Crystal & Space group & measured & Method & Result \\
\hline
zirconium molybdenum boride ZrMo2B2 & P4/mbm & - & r²SCAN & energy of formation -0.44 eV per atom \\
Er3Al5O12 & Ia-3d & density = 6.4 g/cm³ (garnet, from lattice constants) & r2SCANh & density 6.52 g/cm³; energy above competing phases -19 meV/atom \\